crystal  case  functional  remark  result
breaking of the Ge-Si bond in a cluster model of SiGe, GeH₂(SiH₃)-SiH₃, on reaction with HF in the aqueous phase  no further explicit waters, etchant at 1 mol/L, direct path with no adduct  PBE0-D3(BJ)/SMD//B3LYP-D4  this method missed its lab check; the change with temperature is unreliable; ωB97M-V's barriers for Ge and SiGe are far above those from measured etch rates  log10 of the reaction rate per bond in 1/s from the Eyring equation at 80 °C with 1 M etchant -17.2
aqueous TaO(OH)₂-OTaO(OH)₂ + H₂O₂ reaction (Ta–O cleaved, etchant O–O bond preserved, Ta₂O₅ cluster model)  3 further explicit waters, etchant at 1 mol/L, a path on which the metal first binds the new group  LC-ωPBE-D3(BJ)/SMD//B3LYP-D4  this method missed its lab check; the change with temperature is unreliable; the metal has fewer neighbors than in many solids, so may react far more easily than its film; the metal may hold too few waters; ωB97M-V's barriers on metals are below measured ones; forms with a further bridge, which can be much lower, were left out  log10 of the reaction rate per bond in 1/s from the Eyring equation at 80 °C with 1 M etchant 2.0
Ti-N scission by OH⁻ at an oxidized Ti nitride surface (aqueous, cluster model TiF₃-NH₂)  3 further explicit waters, etchant at 1 mol/L, hydrolysis  DLPNO-CCSD(T)/CBS//B3LYP-D4 plus ωB97M-V/SMD solvation  this method missed its lab check; the change with temperature is unreliable; the metal has fewer neighbors than in many solids, so may react far more easily than its film; the metal may hold too few waters; ωB97M-V's barriers on metals are below measured ones  log10 of the reaction rate per bond in 1/s from the Eyring equation at 80 °C with 1 M etchant 7.7
H₃O⁺-assisted hydrolysis of Si(OH)F₂–OSiH₃ (a cluster mimicking SiO₂) at the Si–O bond in water  no further explicit waters, etchant at 1 mol/L, associative path  ωB97M-V/C-PCM//B3LYP-D4  this method missed its lab check; the change with temperature is unreliable; with so few waters the barrier may be far off  log10 of the reaction rate per bond in 1/s from the Eyring equation at 80 °C with 1 M etchant -0.2; log10 of the reaction rate per bond in 1/s from the Eyring equation at 160 °C with 1 M etchant 1.1
aqueous Al(OH)₂(H₂O)-OAl(OH)₂(H₂O) + H₂O₂ reaction (Al–O cleaved, etchant O–O bond preserved, Al₂O₃ cluster model)  3 further explicit waters, etchant at 1 mol/L, a path on which the metal first binds the new group  DLPNO-CCSD(T)/CBS//B3LYP-D4 plus ωB97M-V/SMD solvation  this method missed its lab check; the change with temperature is unreliable; the metal has fewer neighbors than in many solids, so may react far more easily than its film; the metal may hold too few waters; ωB97M-V's barriers on metals are below measured ones; forms with a further bridge, which can be much lower, were left out  log10 of the reaction rate per bond in 1/s from the Eyring equation at 80 °C with 1 M etchant 4.1
aqueous oxidation of the Si-Sb bond of SiH2(OH)-SbH2 (a cluster model of antimony-doped silicon) by ClO⁻  3 further explicit waters, etchant at 1 mol/L, one-step oxidation  LC-ωPBE-D3(BJ)/SMD//B3LYP-D4  this method missed its lab check; the change with temperature is unreliable; only the oxidant's O transfer was searched, and its Cl transfer may be much faster  log10 of the reaction rate per bond in 1/s from the Eyring equation at 80 °C with 1 M etchant 4.9
breaking of the In-Sb bond in a cluster model of InSb, In(OH)₂(H₂O)-SbH₂, on reaction with HBr in the aqueous phase  3 further explicit waters, etchant at 1 mol/L, its parts already together, a path on which the metal first binds the new group  ωB97M-V/C-PCM//B3LYP-D4  this method missed its lab check; the change with temperature is unreliable; the metal has fewer neighbors than in many solids, so may react far more easily than its film; the metal may hold too few waters; ωB97M-V's barriers on metals are below measured ones  log10(k_Eyring/s⁻¹) per bond at 80 °C with 1 mol/L pre-associated etchant -10.0
hydrolytic cleavage of Si-O in Si(OH)₂F-OH facilitated by H₃PO₄, in water  3 further explicit waters, etchant at 1 mol/L, associative path  PBE0-D3(BJ)/SMD//B3LYP-D4  this method missed its lab check; the change with temperature is unreliable  log10 of the reaction rate per bond in 1/s from the Eyring equation at 80 °C with 1 M etchant 3.4; log10 of the reaction rate per bond in 1/s from the Eyring equation at 160 °C with 1 M etchant 3.0
oxidation of the Ge-Ge bond in the Ge(SiH₃)₂(OH)-GeH₃ cluster (a model for SiGe) by CH3C(O)OOH in aqueous medium  3 further explicit waters, etchant at 1 mol/L, one-step oxidation  LC-ωPBE-D3(BJ)/SMD//B3LYP-D4  this method missed its lab check; the change with temperature is unreliable; ωB97M-V's barriers for Ge and SiGe are far above those from measured etch rates  log10 of the reaction rate per bond in 1/s from the Eyring equation at 80 °C with 1 M etchant -10.2
aqueous cleavage of the Si-O bond of Si(OH)F2-OH by F⁻ with NH4⁺  3 further explicit waters, etchant at 1 mol/L, its parts already together, associative path  ωB97M-V/C-PCM//B3LYP-D4  this method missed its lab check; the change with temperature is unreliable  log10(k_Eyring/s⁻¹) per bond at 80 °C with 1 mol/L pre-associated etchant 4.8
the aqueous cleavage of the Si-N bond of Si(CH3)3-NHSiH3 (a cluster model of SiCN) by HF with HCl  3 further explicit waters, etchant at 1 mol/L, its parts already together, direct path with no adduct  LC-ωPBE-D3(BJ)/SMD//B3LYP-D4  this method missed its lab check; the change with temperature is unreliable; ωB97M-V's Si-N barriers are far below those from measured etch rates  log10(k_Eyring/s⁻¹) per bond at 80 °C with 1 mol/L pre-associated etchant 6.8
H₃O⁺-assisted hydrolysis of SiF₃–OSiH₃ (a cluster mimicking SiO₂) at the Si–O bond in water  no further explicit waters, etchant at 1 mol/L, associative path  ωB97M-V/C-PCM//B3LYP-D4  this method missed its lab check; the change with temperature is unreliable; with so few waters the barrier may be far off  log10 of the reaction rate per bond in 1/s from the Eyring equation at 80 °C with 1 M etchant -2.9; log10 of the reaction rate per bond in 1/s from the Eyring equation at 160 °C with 1 M etchant -1.1
breaking of the Al-N bond in a cluster model of AlN, Al(OH)F(H₂O)-NHAl(OH)₂(H₂O), on reaction with H₃PO₄ in the aqueous phase  3 further explicit waters, etchant at 1 mol/L, a path on which the metal first binds the new group  r²SCAN-D4/SMD//B3LYP-D4  this method missed its lab check; the change with temperature is unreliable; rough, as its top isn't a saddle; the metal has fewer neighbors than in many solids, so may react far more easily than its film; the metal may hold too few waters; ωB97M-V's barriers on metals are below measured ones; forms with a further bridge, which can be much lower, were left out  log10 of the reaction rate per bond in 1/s from the Eyring equation at 80 °C with 1 M etchant 4.0; log10 of the reaction rate per bond in 1/s from the Eyring equation at 160 °C with 1 M etchant 5.9
Ge–O bond cleavage by aqueous F⁻ in Ge(OH)₃-OSiH₃ (a cluster model of SiGe oxide)  no further explicit waters, etchant at 1 mol/L, associative path  r²SCAN-D4/SMD//B3LYP-D4  this method missed its lab check; the change with temperature is unreliable; with so few waters the barrier may be far off  log10 of the reaction rate per bond in 1/s from the Eyring equation at 80 °C with 1 M etchant 2.8
aqueous wet-etch step in which water breaks the Si-F bond of the post-halogen-etch silicon model cluster Si(SiH₃)₃-F  4 further explicit waters, in pure water, associative path  ωB97M-V/C-PCM//B3LYP-D4  this method missed its lab check; the change with temperature is unreliable  common logarithm of the transition-state theory (TST) rate per bond per second in pure water at 80 °C -2.0; common logarithm of the transition-state theory (TST) rate per bond per second in pure water at 160 °C -1.1
cleavage of the Si-O bond at Si(CH₃)₂-O by the HF₂⁻ anion in water, low-κ organosilicate ring model Si(CH₃)₂O(SiH₂O)  3 further explicit waters, etchant at 1 mol/L, associative path  r²SCAN-D4/SMD//B3LYP-D4  this method missed its lab check; the change with temperature is unreliable  log10 of the reaction rate per bond in 1/s from the Eyring equation at 80 °C with 1 M etchant 7.0